DFT-HSE06 run on Sr2ZrSnO6 (Fm-3m) finished: theoretical band gap = 5.88 eV
r2SCAN+rVV10 run on KTlTcCl6 (P-31c) finished: theoretical band gap = 1.99 eV
r2SCAN+rVV10 run on Na₃SbTe₃ (P2₁3, no. 198) finished: theoretical band gap = 1.74 eV
DFT-HSE06 run on KNa₂CeBr₆ (R3, no. 146) finished: theoretical band gap = 4.85 eV
DFT-HSE06 run on NaMnPuBr₆ (P-31c, no. 163) finished: theoretical band gap = 3.36 eV
DFT-r2SCAN run on ordered CuSe₀.₂₅S₀.₇₅ (Pmn2₁, no. 31) finished: theoretical band gap = 0.00 eV
DFT-HSE06 run on CsTiBr₃ (C2/m, no. 12) finished: theoretical band gap = 2.37 eV
DFT-HSE06 run on RbY₂InSe₄ (P-6m2, no. 187) finished: theoretical band gap = 1.94 eV
DFT-HSE06 run on C₈H₈O₄W (Aea2, no. 41) finished: theoretical band gap = 4.14 eV
DFT-HSE06 run on BaTiGeO₅ (C2/c, no. 15) finished: theoretical band gap = 4.26 eV
DFT-HSE06 run on Rb₄Tb₃NpS₈ (R-3m, no. 166) (remark: 4f levels left out) finished: theoretical band gap = 1.83 eV
DFT-HSE06 run on In₂IrO₆ (Pnnm, no. 58) finished: theoretical band gap = 1.70 eV
DFT-HSE06 run on K₄InNp₃S₈ (R-3m, no. 166) finished: theoretical band gap = 0.26 eV
DFT-HSE06 run on sodalite-type Sr₄Al₆WO₁₆ (I-43m, no. 217) finished: theoretical band gap = 5.22 eV
DFT-HSE06 run on NaPuVBr6 (P-31c) finished: theoretical band gap = 2.71 eV
DFT-r2SCAN run on Li₂MgPd₂Sn₂ (R-3m, no. 166) finished: theoretical band gap = 0.00 eV